Crystal; Case; Method; Remark; CTL (+1/-1) relative to the o-HfO2 VBM [eV]
interstitial-type H defect near the interface of an orthorhombic HfO2(100) layer on non-crystalline SiO2; 6.4 Å from interface 1 in a-SiO2, bonded to 1 O for q = +1 and to 1 Si for q = -1; HISS; "one site in one model; its depth differs with its charge; the same calculation in HSE06 missed its lab check"; 4.97